DFT results

| crystal | space group | case | theory | result |
|---|---|---|---|---|
| tetrataenite (FeNi) | - | point defect Li<sub>Fe</sub>, 1 in every 16 substituted | PET-OMat-S (machine-learned potential) | substitutional energy 0.3 eV |
| tetragonal gallium(III) phosphide (GaP) | P4<sub>2</sub>/mnm | point defect N<sub>P</sub>, 1 in every 16 substituted | PBEsol | substitutional energy 0.6 eV |
| orthorhombic CuScSrTe<sub>3</sub> | Cmcm | - | r2SCAN+rVV10 | m<sub>e</sub>* 0.62 mₑ |
| hexagonal Al<sub>3</sub>Zn<sub>4</sub> | P6<sub>3</sub>/m | neutral point defect V<sub>Zn</sub> (next to 3 Al and 9 Zn), periodic cell with 28 atoms | MS-PBEl | D(E) averaged from about 0.4 eV below to about 0.4 eV above E<sub>F</sub> 0.344 states/eV per atom |
| tetragonal ReOCl<sub>4</sub> | I4 | - | r2SCAN+rVV10 | lattice constant a 8.347 Å; unit-cell parameter c 3.980 Å |
| tetragonal Os<sub>2</sub>Mn<sub>2</sub>V<sub>3</sub>Ta | I4mm | - | r²SCAN | density 12.87 g/cc; mean nearest-neighbour distance 2.537 Å; lattice constant a 4.206 Å; unit-cell parameter c 12.02 Å; average distance from Ta to its 14 nearest neighbors 2.777 Å; average distance from V to its 14 nearest neighbors 2.750 Å |
| trigonal WHfSi<sub>2</sub>C<sub>4</sub> | P3m1 | (11-20) surface plane, film thickness 4.8 Å | r2SCAN+SOC | E<sub>vac</sub> − E<sub>F</sub> 4.0 eV |
| tetragonal In<sub>4</sub>ZnPd | P4/mmm | point defect Al<sub>In</sub>, 1 in every 16 substituted | HSE06 | D(E) averaged from about 0.4 eV below to about 0.4 eV above E<sub>F</sub> 0.277 states/eV per atom |
| orthorhombic ordered Cd<sub>0.5</sub>Zn<sub>0.5</sub>S | Pmn2<sub>1</sub> | (100) surface plane, film thickness 5.9 Å | HSE06 | mean nearest-neighbour distance 2.339 Å; vertical distance between the film's topmost and bottommost nuclei 4.346 Å; shortest interatomic distance 2.257 Å |
| tetragonal Mo<sub>4</sub>Ta<sub>5</sub> | I4/mmm | (110) surface plane, film thickness 6.8 Å | r2SCAN+SOC | D(E) averaged from about 0.2 eV below to about 0.2 eV above E<sub>F</sub> 0.873 states/eV per atom |
| α-sodium monouranate | - | point defect Mg<sub>Na</sub>, 1 in every 8 substituted | PBEsol | substitutional energy -0.6 eV |
| Mg4ZnSSe4 | P1 | - | SCAN0 | strong-absorption onset (α = 10 μm⁻¹) 5.449 eV; optical reflectance for 589 nm light 12.25 %; real refractive index (589 nm) 2.077; extinction coefficient k at 589 nm 0.000; real refractive index (193 nm) 2.938; extinction coefficient k at 193 nm 0.928 |